Calculated properties

compound, symmetry, case, method, remark, result
Al3As2Bi, P3m1, in the Al3As2Sb lattice, PET-MAD-S 1.6 (machine-learned potential), without LO-TO splitting, highest-frequency Γ mode without LO–TO splitting 374 cm^-1
LaIr3, R-3m, +3% axial strain in the [1-100] direction, PBEsol, -, volume 18 A^3/atom
ordered Ga0.75Al0.25As, Pmm2, (100) plane strained biaxially by +2%, PBEsol, -, largest Ga–ligand distance in the first coordination shell 2.492 Å; lattice strain perpendicular to the (100) planes -1.030 %
B1 AlN, -, under +1.2% shear between [001] and [110], PBEsol, "doubtful: differences from other cells or methods may come from unequal k-meshes, smearings or other settings", lowest optical phonon frequency at Γ (imaginary shown as negative) 464.6 cm^-1
ordered InGa0.5Al0.5O3, P-6m2, -, PBE, -, hole conductivity effective mass (directional harmonic mean) 1.918 m₀
ordered Sr0.5Ca0.5TaO3, Imm2, (001) plane strained biaxially by -1.2%, r2SCAN, -, largest Sr–ligand distance in the first coordination shell 3.227 Å; lattice strain perpendicular to the (001) planes 1.082 %
ordered Hf0.25Zr0.5Ti0.25N, P2/m, -, LDA, -, electronic density of states near the Fermi level (within about 0.4 eV) 0.365 states/eV per atom
FeCoO2, P3m1, -, r2SCAN, -, net magnetic moment μ 1.8 Bohr magnetons per atom